{"formula": "gas-phase ion-pair formation e⁻ + LaMe3 → LaMe2⁺ + CH3⁻ + e⁻", "xc": "ωB97M-V//ωB97X-D3(BJ)", "remark": "not checked against measurements", "thermochemical threshold at 0 K [eV]": 7.87}
{"formula": "gas-phase dissociative ionization e⁻ + Ir(OMe)2 → Ir(OMe) + OCH3⁺ (rearranged) + 2 e⁻", "xc": "B2GP-PLYP-D3(BJ)//ωB97X-D3(BJ)", "remark": "not checked against measurements; a ground state's spin is unsure", "thermochemical threshold at 0 K [eV]": 10.90}
{"formula": "RuF⁺ + OH + 2e⁻ channel in electron ionization of gas-phase RuF(OH)", "xc": "CCSD(T)//ωB97X-D3(BJ)", "remark": "not checked against measurements", "thermochemical threshold at 0 K [eV]": 12.40}
{"formula": "the gas-phase dissociative electron attachment e⁻ + AlCl3(py) → AlCl3⁻ + pyridine", "case": "py: pyridine", "xc": "PBE0-D3(BJ)//ωB97X-D3(BJ)", "remark": "not checked against measurements", "thermochemical threshold at 0 K [eV]": 0.32}
{"formula": "gas-phase dissociative ionization e⁻ + Cu(NH2)(acac) → Cu(acac)⁺ + NH2 + 2 e⁻", "case": "acac: acetylacetonato", "xc": "r2SCAN-D4//ωB97X-D3(BJ)", "remark": "not checked against measurements", "thermochemical threshold at 0 K [eV]": 10.00}
{"formula": "gas-phase dissociative ionization e⁻ + Ti(C5Me5)(OMe)2 → Ti(C5Me5)(OMe)⁺ + OCH3 + 2 e⁻", "xc": "r2SCAN-D4//ωB97X-D3(BJ)", "remark": "not checked against measurements", "thermochemical threshold at 0 K [eV]": 9.93}
{"formula": "gas-phase dissociative ionization e⁻ + GaMe2(hfac) → GaMe2⁺ + hfac + 2 e⁻", "case": "hfac: hexafluoroacetylacetonato", "xc": "ωB97M-V//ωB97X-D3(BJ)", "remark": "not checked against measurements", "thermochemical threshold at 0 K [eV]": 10.77}
{"formula": "gas-phase dissociative electron attachment e⁻ + SiCpH2 → SiCpH⁻ (rearranged) + H", "xc": "B2GP-PLYP-D3(BJ)//ωB97X-D3(BJ)", "remark": "not checked against measurements", "thermochemical threshold at 0 K [eV]": 1.65}
{"formula": "F⁻ + PtF₅⁺ ion-pair channel of gas-phase PtF₆ under electron impact", "xc": "B2GP-PLYP-D3(BJ)//ωB97X-D3(BJ)", "remark": "not checked against measurements", "thermochemical threshold at 0 K [eV]": 11.81}
{"formula": "gas-phase dissociative electron attachment e⁻ + TaEtCl3 → TaCl3⁻ + C2H5", "xc": "ωB97M-V//ωB97X-D3(BJ)", "remark": "not checked against measurements; a ground state's spin is unsure", "thermochemical threshold at 0 K [eV]": 1.38}
{"formula": "gas-phase dissociative ionization e⁻ + TiCpCl3 → TiCl3 + Cp⁺ + 2 e⁻", "xc": "B2GP-PLYP-D3(BJ)//ωB97X-D3(BJ)", "remark": "not checked against measurements", "thermochemical threshold at 0 K [eV]": 11.70}
{"formula": "the gas-phase dissociative ionization e⁻ + SiHCl2Br → SiCl2Br + H⁺ + 2 e⁻", "xc": "CCSD(T)//ωB97X-D3(BJ)", "remark": "not checked against measurements", "thermochemical threshold at 0 K [eV]": 17.48}
{"formula": "gas-phase dissociative ionization e⁻ + SnMeF3 → SnF3⁺ + CH3 + 2 e⁻", "xc": "B2GP-PLYP-D3(BJ)//ωB97X-D3(BJ)", "remark": "not checked against measurements", "thermochemical threshold at 0 K [eV]": 13.18}
{"formula": "the gas-phase dissociative ionization e⁻ + SiMeI → SiI + CH3⁺ + 2 e⁻", "xc": "r2SCAN-D4//ωB97X-D3(BJ)", "remark": "not checked against measurements", "thermochemical threshold at 0 K [eV]": 12.92}
{"formula": "gas-phase reaction e + BeF₂ → BeF + F⁺ + 2e", "xc": "B2GP-PLYP-D3(BJ)//ωB97X-D3(BJ)", "remark": "not checked against measurements", "thermochemical threshold at 0 K [eV]": 24.46}
{"formula": "gas-phase dissociative ionization e⁻ + nPrSH → nPr + SH⁺ + 2 e⁻", "case": "parent molecule: 1-propanethiol", "xc": "B2GP-PLYP-D3(BJ)//ωB97X-D3(BJ)", "remark": "not checked against measurements", "thermochemical threshold at 0 K [eV]": 13.33}
{"formula": "the gas-phase dissociative electron attachment e⁻ + CH2Br → CH2⁻ + Br", "xc": "ωB97M-V//ωB97X-D3(BJ)", "remark": "not checked against measurements", "thermochemical threshold at 0 K [eV]": 2.70}
{"formula": "SnCl₂(NH₂) + Cl⁻ channel of DEA to gaseous SnCl₃(NH₂)", "xc": "r2SCAN-D4//ωB97X-D3(BJ)", "remark": "not checked against measurements", "thermochemical threshold at 0 K [eV]": -0.10}
{"formula": "dipolar dissociation (DD) channel e⁻ + Ca(OH)₂ → [OH]⁻ + [Ca(OH)]⁺ + e⁻ (gas phase)", "xc": "ωB97M-V//ωB97X-D3(BJ)", "remark": "not checked against measurements", "thermochemical threshold at 0 K [eV]": 8.35}
{"formula": "gas-phase reaction e + ReO(OH) → Re(OH) + O⁺ + 2e", "xc": "PBE0-D3(BJ)//ωB97X-D3(BJ)", "remark": "not checked against measurements", "thermochemical threshold at 0 K [eV]": 20.48}
{"formula": "gas-phase dissociative ionization e⁻ + SiH2(PMe3) → SiH(PMe3) + H⁺ + 2 e⁻", "xc": "PBE0-D3(BJ)//ωB97X-D3(BJ)", "remark": "not checked against measurements", "thermochemical threshold at 0 K [eV]": 16.73}
{"formula": "gas-phase ion-pair formation e⁻ + HfCl4(py) → HfCl4⁻ + pyridine⁺ + e⁻", "case": "py: pyridine", "xc": "ωB97M-V//ωB97X-D3(BJ)", "remark": "not checked against measurements", "thermochemical threshold at 0 K [eV]": 8.97}
{"formula": "the gas-phase ion-pair formation e⁻ + ClOF → ClO⁺ + F⁻ + e⁻", "xc": "B2GP-PLYP-D3(BJ)//ωB97X-D3(BJ)", "remark": "not checked against measurements", "thermochemical threshold at 0 K [eV]": 8.89}
{"formula": "the gas-phase dissociative electron attachment e⁻ + TaCl3(NH2) → TaCl3⁻ + NH2", "xc": "ωB97M-V//ωB97X-D3(BJ)", "remark": "not checked against measurements; a ground state's spin is unsure", "thermochemical threshold at 0 K [eV]": 2.74}
{"formula": "gas-phase reaction e + AlFBr₂ → AlBr₂ + F⁺ + 2e", "xc": "ωB97M-V//ωB97X-D3(BJ)", "remark": "not checked against measurements", "thermochemical threshold at 0 K [eV]": 23.97}
{"formula": "gas-phase dissociative electron attachment e⁻ + SiCl2(NEt2) → SiCl2 + NEt2⁻", "xc": "r2SCAN-D4//ωB97X-D3(BJ)", "remark": "not checked against measurements", "thermochemical threshold at 0 K [eV]": 1.70}
{"formula": "MnBr(CO)⁻ formation through loss of neutral CO in DEA to gaseous MnBr(CO)₂", "xc": "B2GP-PLYP-D3(BJ)//ωB97X-D3(BJ)", "remark": "not checked against measurements; spin-contaminated", "thermochemical threshold at 0 K [eV]": -0.40}
{"formula": "gas-phase ion-pair formation e⁻ + GaMe(O2CH) → GaMe⁺ + O2CH⁻ + e⁻", "xc": "B2GP-PLYP-D3(BJ)//ωB97X-D3(BJ)", "remark": "not checked against measurements", "thermochemical threshold at 0 K [eV]": 7.48}
{"formula": "the gas-phase dissociative electron attachment e⁻ + CF3CH=CHF → CF3CHCH + F⁻", "case": "parent molecule: (E)-1,3,3,3-tetrafluoropropene", "xc": "r2SCAN-D4//ωB97X-D3(BJ)", "remark": "not checked against measurements", "thermochemical threshold at 0 K [eV]": 1.92}
{"formula": "F⁻ loss from gaseous GeF₄(thf) upon electron attachment to leave GeF₃(thf)", "case": "thf: tetrahydrofuran", "xc": "B2GP-PLYP-D3(BJ)//ωB97X-D3(BJ)", "remark": "not checked against measurements", "thermochemical threshold at 0 K [eV]": 1.96}
{"formula": "gas-phase reaction e + POCl → PO + Cl⁺ + 2e", "xc": "PBE0-D3(BJ)//ωB97X-D3(BJ)", "remark": "not checked against measurements", "thermochemical threshold at 0 K [eV]": 16.77}
{"formula": "gas-phase dissociative ionization e⁻ + GeMe2(tBu) → GeMe2⁺ + tBu + 2 e⁻", "xc": "PBE0-D3(BJ)//ωB97X-D3(BJ)", "remark": "not checked against measurements", "thermochemical threshold at 0 K [eV]": 9.42}